DFT results

Task: estimate the r²SCAN result for hexagonal MnCr7N16 [P-6m2, no. 187].
Answer: volume 8 Å³ per atom

Q: What does r²SCAN give for Y2CoSe [Cmcm]?
A: The density is 5.75 g/cm³, the energy above competing phases is 27 meV/atom, the cohesive energy is 4.94 eV/atom and the states at Fermi level is 0.40 per eV per atom.

Q: What does r²SCAN+rVV10 give for Al2GeS4 [P-3m1]?
A: The net magnetic moment is 0.0 μB per atom.

Q: What does r²SCAN give for rhombohedral Ca5Pt2 [R-3m, no. 166]?
A: The formation energy is -0.6 eV per atom.

Task: estimate the r²SCAN+U+rVV10 result for orthorhombic Cu2O3 [Fdd2, no. 43].
Answer: volume 10 Å³ per atom

Q: What does r²SCAN give for orthorhombic LiSn2N3 [Cmc21, no. 36]?
A: The volume is 14 Å³ per atom.

Q: What does r²SCAN+U give for orthorhombic Ti4W6O25 [Cmcm, no. 63]?
A: The density is 4.70 g/cm³ and the energy above competing phases is 63 meV/atom.

Q: What does r²SCAN give for orthorhombic KNb2O5 [Pnma, no. 62]?
A: The density is 4.24 g/cm³, the energy above competing phases is 50 meV/atom and the cohesive energy is 6.22 eV/atom.

Q: What does r²SCAN+D4 give for orthorhombic Bi2OS2 [Cmcm, no. 63]?
A: The net magnetic moment is 0.0 μB per atom.

Q: What does r²SCAN give for orthorhombic CsLaCdTe3 [Cmcm, no. 63]?
A: The shear modulus is 9 GPa and the Young's modulus is 23 GPa.

Q: What does r²SCAN+rVV10 give for monoclinic Ta2PtSe7 [C2/m, no. 12]?
A: The formation energy is -0.7 eV per atom.

Task: estimate the r²SCAN result for trigonal BaZn2B3As2N3 [P321, no. 150].
Answer: bulk modulus 59 GPa

Q: What does r²SCAN+U give for orthorhombic V2O5 [P212121, no. 19]?
A: The density is 2.95 g/cm³ and the energy above competing phases is 35 meV/atom.
Experiment gives V2O5 (Pmmn) a density of 3.35 g/cm³ (298 K).

Task: estimate the r²SCAN+rVV10 result for BaHg3ZnTe5 [P212121].
Answer: density 7.15 g/cm³ and cohesive energy 2.46 eV/atom

Q: What does HSE give for triclinic Ba15Sc16Ir4O45 [P1, no. 1]?
A: The calculated band gap with spin-orbit coupling is 2.95 eV.

Q: What does r²SCAN give for tetragonal Zr9Au4C6 [I4/mmm, no. 139] (remark: the magnetic order is undecided)?
A: The largest atomic moment is 0.20 μB, the magnetisation is 0.00 T, the size of the spin polarisation at Fermi level is 0.00 % and the lead of parallel spins over the best other order is -4 meV per magnetic atom.